Simulation summary

crystal	space group	system	method	workfunction [eV]
(103) HfFeCo surface	Imma	-	DFT-r2SCAN	4.18
PaTaC2	Pnma	(102) surface	DFT-r2SCAN	2.77